HfZr<sub>2</sub>N<sub>4</sub> (space group Pnma, no. 62)
functional: r²SCAN
shear modulus: 108 GPa
Young's modulus: 272 GPa

CuAlTeS (space group Cc), temperature: 600, bands: hse06, doping: 19
functional: r²SCAN's bands fitted to HSE06's (with spin-orbit coupling)
band gap of the bands used, in HSE06 with spin-orbit coupling, negative for an overlap: 2.45 eV

Zr<sub>3</sub>AsTe<sub>3</sub> (space group R3m, no. 160)
functional: r²SCAN+rVV10
energy of formation: -1.06 eV/atom

perovskite BiRhO<sub>3</sub>(011) surface
functional: r²SCAN+rVV10
ionization energy: 4.44 eV

Y<sub>6</sub>C<sub>2</sub>O<sub>2</sub>N (space group C2/m, no. 12)
functional: HSE
net moment: 0.00 μB/atom

Fe<sub>2</sub>Ni<sub>7</sub> (space group P-31m, no. 162)
functional: r²SCAN
volume: 10.8 Å³/atom

spinel Mg<sub>2</sub>SiO<sub>4</sub>
functional: r²SCAN
net moment: 0.00 μB/atom

AgAlTe<sub>2</sub> (space group Ibam, no. 72)
functional: DD-RSH-CAM with spin-orbit coupling
calculated band gap: 1.52 eV
expt.: AgAlTe2 (chalcopyrite, I-42d): band gap 2.27 eV (direct)

Sr<sub>2</sub>Ni (space group C2/m, no. 12)
functional: r²SCAN
density: 3.45 g/cm³
energy above competing phases: 26 meV/atom
cohesive energy: 2.74 eV/atom
states at Fermi level: 0.70 per eV per atom

AlTa<sub>2</sub>O<sub>6</sub> (space group P4<sub>2</sub>/mnm, no. 136)
functional: r²SCAN, with HSE06's ε∞
static permittivity: 25.3

NaAu<sub>3</sub>O<sub>4</sub> (space group P2<sub>1</sub>/c, no. 14)
functional: r²SCAN with the gap of HSE06, with independent particles
film's extinction coefficient k at 248 nm: 1.16
film's refractive index n at 248 nm: 2.40

YGaN<sub>2</sub> (space group Pna2<sub>1</sub>, no. 33)
functional: r²SCAN
density: 5.41 g/cm³
energy above competing phases: 181 meV/atom
cohesive energy: 5.26 eV/atom